{"compound": "Heusler NbRu2Al", "system": "niobium-site calcium (CaNb), site fraction 1/8", "method": "hybrid DFT (HSE06)", "DOS near E_F (about ±0.4 eV) [states/eV per atom]": 0.391}
{"compound": "trigonal Hf5TiC3N3", "space_group": "P3m1", "method": "HSEsol", "DOS near E_F (about ±0.4 eV) [states/eV per atom]": 0.207}
{"compound": "trigonal InAlNSb", "space_group": "P3m1", "system": "neutral antimony-on-indium antisite defect (SbIn) (3-fold site), cell size N_atoms = 32", "method": "DFT (r2SCAN)", "DOS near E_F (about ±0.4 eV) [states/eV per atom]": 0.154}
{"compound": "tetragonal Au2Ag3", "space_group": "I4/mmm", "system": "silver-site indium (InAg) (next to 8 Ag and 4 Au), site fraction 1/15", "method": "SCAN+rVV10", "DOS near E_F (about ±0.4 eV) [states/eV per atom]": 0.256}
{"compound": "rhombohedral Ta3Mo5", "space_group": "R3m", "system": "neutral tantalum-on-molybdenum antisite defect (TaMo) (site 1 of 5), cell size N_atoms = 32", "method": "hybrid DFT (HSE06)", "DOS near E_F (about ±0.4 eV) [states/eV per atom]": 0.519}
{"compound": "TiAl3", "space_group": "I4/mmm", "method": "HISS", "DOS near E_F (about ±0.4 eV) [states/eV per atom]": 0.275}
{"compound": "tetragonal MgCu2Zn4", "space_group": "I4/mmm", "system": "magnesium-site indium (InMg), site fraction 1/4", "method": "r2SCAN+rVV10", "DOS near E_F (about ±0.4 eV) [states/eV per atom]": 0.286}
{"compound": "rhombohedral Ni3AuSb8", "space_group": "R-3", "system": "neutral antimony-on-nickel antisite defect (SbNi), cell size N_atoms = 48", "method": "BEEF-vdW", "DOS near E_F (about ±0.4 eV) [states/eV per atom]": 0.424}
{"compound": "orthorhombic CaPd3Bi", "space_group": "Imma", "method": "DFT (PBEsol)", "DOS near E_F (about ±0.4 eV) [states/eV per atom]": 0.504}
{"compound": "gamma-Ti3O5", "space_group": "C2/c", "system": "oxygen-site boron (BO) (site 1 of 3), site fraction 1/20", "method": "DFT (PBEsol)", "DOS near E_F (about ±0.4 eV) [states/eV per atom]": 0.531}
{"compound": "rhombohedral In5Bi", "space_group": "R32", "method": "mBEEF", "DOS near E_F (about ±0.4 eV) [states/eV per atom]": 0.450}
{"compound": "monoclinic TaSi2C3", "space_group": "Cm", "system": "tantalum-site tungsten (WTa) (site 2 of 2), site fraction 1/6", "method": "DFT (PBEsol)", "DOS near E_F (about ±0.4 eV) [states/eV per atom]": 0.267}
{"compound": "orthorhombic HfWSi", "space_group": "Pnma", "system": "silicon-site cobalt (CoSi), site fraction 1/8", "method": "DFT-LDA", "DOS near E_F (about ±0.4 eV) [states/eV per atom]": 0.485}
{"compound": "monoclinic La2I5", "space_group": "P2_1/m", "method": "optB88-vdW", "DOS near E_F (about ±0.4 eV) [states/eV per atom]": 0.760}
{"compound": "monoclinic MoPAs", "space_group": "C2/m", "system": "phosphorus-site tellurium (TeP), site fraction 1/12", "method": "AM05", "DOS near E_F (about ±0.4 eV) [states/eV per atom]": 0.358}
{"compound": "hexagonal ZrNb2N3", "space_group": "P-6m2", "system": "neutral niobium-on-zirconium antisite defect (NbZr), cell size N_atoms = 48", "method": "v2-sregTM", "DOS near E_F (about ±0.4 eV) [states/eV per atom]": 0.303}